Calculated properties

r2SCAN gives the (110) surface of Rh5CoAl4 in P4/mmm (6.3 Å film) a net magnetization of 0.34 μ_B/atom.
HSE06 gives the neutral Hf_i defect in GaHf4AsN2 in P-6m2 (simulation box of 32 atoms) a density of electronic states g(E) within roughly 0.4 eV on either side of the Fermi level of 0.273 states/eV per atom.
HSE06 predicts that Al7Ti4Ge in C2 (intermediate pair) has a density of electronic states g(E) within roughly 0.4 eV on either side of the Fermi level of 0.376 states/eV per atom.
OFR2 predicts that the neutral Cr_Al defect in AlFeCrW in F-43m (simulation box of 32 atoms) (remark: doubtful) has a density of electronic states g(E) within roughly 0.4 eV on either side of the Fermi level of 0.726 states/eV per atom, a spin polarization around the Fermi energy of -53.70 %, a total spin moment ms of the cell of 5.099 μB and a largest single-site spin moment (m_max) of 0.799 μB.
HSE06 gives a Pb2FeLiO6(010) slab in C2/c (d_slab = 7.9 Å) (remark: not the ground state; doubtful) an electron affinity χ of 5.19 eV.
r2SCAN gives a SnZnPdIr(100) slab in I-4m2 (d_slab = 6.2 Å) a mean nearest-neighbour (NN) spacing of 2.635 Å, a distance between the top and bottom atomic planes of the slab of 4.789 Å and a shortest interatomic contact of 2.537 Å.
r2SCAN predicts that Ni35Nb in P-6m2 has a density of electronic states g(E) within roughly 0.4 eV on either side of the Fermi level of 1.371 states/eV per atom, a spin polarization around the Fermi energy of -74.27 % and a largest single-site spin moment (m_max) of 0.715 μB.
HSE06 gives the (100) surface of Sc3Pd7 in C2/m (21.1 Å film) a density of electronic states g(E) within roughly 0.2 eV on either side of the Fermi level of 0.280 states/eV per atom.
r2SCAN-L predicts that a CsCl-type PdCa(110) slab in Pm-3m (d_slab = 12.3 Å) (remark: doubtful) has a density of electronic states g(E) within roughly 0.2 eV on either side of the Fermi level of 0.361 states/eV per atom.
r2SCAN gives Te substituting for Pb in tetragonal PbTiO3 in P4mm (1 in 8) a lattice parameter along the a axis of 3.902 Å, a unit-cell edge length c of 4.277 Å, an average distance from the dopant site to its 8 nearest neighbors of 2.504 Å and a change in average atomic volume of -1.658 %.
SevenNet-l3i5 (machine-learned potential) gives the Ta_Cd defect in wurtzite-stannite CdCu2SiS4 (1 out of 4) a substitutional energy of 1.23 eV.
vdW-DF3-opt2 predicts that Sc3LaAs4Te4 in Pm (remark: doubtful: the gap is so narrow that the bands may be crossed or inverted) has a calculated band gap of 0.07 eV.